At the r2SCAN-L level, a (010)-oriented ZnPtSr<sub>2</sub> surface in Amm2 (4.4 Å film) (remark: doubtful) shows a D(E) averaged from about 0.2 eV below to about 0.2 eV above E<sub>F</sub> of 0.518 states/eV per atom. According to r2SCAN+SOC, the (001) surface of ZrCuGe in Pnma (14.6 Å film) has a D(E) averaged from about 0.2 eV below to about 0.2 eV above E<sub>F</sub> of 0.559 states/eV per atom. At the DFT-HSE06 level, the (010) surface of Y2Cr2C3 in C2/m (8.4 Å film) shows a D(E) averaged from about 0.2 eV below to about 0.2 eV above E<sub>F</sub> of 0.329 states/eV per atom. At the DFT-PBEsol level, a (100)-oriented GaNiPt<sub>4</sub> surface in Cmmm (7.8 Å film) shows a D(E) averaged from about 0.2 eV below to about 0.2 eV above E<sub>F</sub> of 0.988 states/eV per atom, a DOS spin polarization near E<sub>F</sub> of -11.19 % and a highest spin magnetic moment among all atomic sites of 0.521 μ_B. According to DFT-HSE06, the (11-20) surface of Au2AgZn in R-3m (13.1 Å film) has a D(E) averaged from about 0.2 eV below to about 0.2 eV above E<sub>F</sub> of 0.231 states/eV per atom. According to DFT-HSE06, a (10-10)-oriented slab of Zn<sub>2</sub>Ni<sub>6</sub>Ge (about 12 Å thick (on the ordered crystal's own axes), with Pd for the outermost Ni) has a D(E) averaged from about 0.2 eV below to about 0.2 eV above E<sub>F</sub> of 0.445 states/eV per atom. At the DFT-r2SCAN level, the (100) surface of InSnBi in I4mm (3.6 Å film) shows a D(E) averaged from about 0.2 eV below to about 0.2 eV above E<sub>F</sub> of 0.521 states/eV per atom. According to MS-B86bl, a (0001)-oriented slab of CoRu<sub>4</sub> (about 11 Å thick ({111} on the underlying cubic axes)) has a D(E) averaged from about 0.2 eV below to about 0.2 eV above E<sub>F</sub> of 1.288 states/eV per atom, a DOS spin polarization near E<sub>F</sub> of 3.18 % and a highest spin magnetic moment among all atomic sites of 1.724 μ_B. According to DFT-r2SCAN, a (110)-oriented AgPdZrMg surface in F-43m (13.9 Å film) has a D(E) averaged from about 0.2 eV below to about 0.2 eV above E<sub>F</sub> of 0.600 states/eV per atom. According to r2SCAN+rVV10, a (10-10)-oriented NiPtY surface in P-62m (5.9 Å film) has a D(E) averaged from about 0.2 eV below to about 0.2 eV above E<sub>F</sub> of 0.876 states/eV per atom. At the DFT-PBEsol level, a (101)-oriented slab of Al<sub>6</sub>Ta (about 8 Å thick ({771} on the underlying cubic axes), with Cu for the outermost Al) shows a D(E) averaged from about 0.2 eV below to about 0.2 eV above E<sub>F</sub> of 0.580 states/eV per atom. At the DFT-PBEsol level, a (101)-oriented CoTa<sub>4</sub>P surface in P4/mcc (7.7 Å film) shows a D(E) averaged from about 0.2 eV below to about 0.2 eV above E<sub>F</sub> of 0.961 states/eV per atom.